Calculated properties

Task: estimate the r2SCAN result for GaY$_{2}$CaO (space group P4/mmm) (remark: metallic, and in good metals electrons carry most of the heat).
Answer: K/G 1.39, longitudinal sound velocity 5.69 km s⁻¹, transverse wave speed c$_{T}$ 3.45 km s⁻¹, average speed of sound 3.81 km s⁻¹, θ$_{Debye}$ 413 K and theoretical minimum κ$_{L}$ 0.93 W/(m·K)